DFT results

| Compound | Case | Functional | Remark | Result |
|---|---|---|---|---|
| a free-standing (010) film of 10 cation layers cut from β (C2/m) Ga2O3 | indexed on a 12.2 × 3.0 × 5.8 Å cell, with 3 NH3 taken up on each face per 69 Å² cell | r2SCAN+rVV10 | not checked against measurements | mean cation Bader charge in cation layer 1 (counted from the surface, mean of both faces) 1.87 e; mean cation Bader charge in cation layer 2 (counted from the surface, mean of both faces) 1.93 e; mean cation Bader charge in cation layer 3 (counted from the surface, mean of both faces) 1.96 e; mean cation Bader charge in cation layer 4 (counted from the surface, mean of both faces) 1.96 e; mean cation Bader charge in cation layer 5 (counted from the surface, mean of both faces) 1.96 e |
| unsupported (110) thin film of I41/amd anatase TiO<sub>2</sub> with a thickness of 12 metal-atom layers | 3 H<sub>2</sub>O adsorbed on each surface per 25 Å² cell | r2SCAN+rVV10 | not checked against measurements; some molecules are loosely bound and turn easily; sensitive to the arrangement of H | mean cation Bader charge in cation layer 1 (counted from the face with the higher vacuum level) 2.35 e; mean cation Bader charge in cation layer 2 (counted from the face with the higher vacuum level) 2.34 e; mean cation Bader charge in cation layer 3 (counted from the face with the higher vacuum level) 2.36 e; mean cation Bader charge in cation layer 4 (counted from the face with the higher vacuum level) 2.36 e; mean cation Bader charge in cation layer 5 (counted from the face with the higher vacuum level) 2.36 e; mean cation Bader charge in cation layer 6 (counted from the face with the higher vacuum level) 2.36 e |